{"compound": "bixbyite-type Cr₂O₃", "system": "transition: Curie", "method": "r2SCAN+U fit to orders, Monte Carlo", "Curie temperature from exchange parameters fitted to energies of magnetic configurations [K]": 55}